First-principles data

According to r²SCAN, tetragonal Co₆GeSi [I4₁/amd] has a net magnetic moment of 1.10 μB per atom.
At the r²SCAN level, Ba5Hf12N18 [P-31m] shows a formation energy of -1.70 eV per atom.
According to r²SCAN, tetragonal SrScSbS [P4/nmm] has a shear modulus of 38 GPa and a Young's modulus of 94 GPa.
According to HSE06, La2FeAlO6 [R-3] has a formation energy of -3.07 eV per atom.
At the HSE06 level, Ba2BiRhO5 [Ima2] shows a calculated least direct gap of 0.92 eV and a calculated band gap with spin-orbit coupling of 0.44 eV.
At the r²SCAN level, cubic Yb₆Cu₂₂Zn [Fm3̄m] shows a formation energy of -0.17 eV per atom.
According to HSE06, monoclinic Mg₄InPTe₄ [P2₁] has a calculated band gap of 2.59 eV.
At the r²SCAN level, rhombohedral Li₃Ga₃N₄ [R3m] shows a bulk modulus of 136 GPa.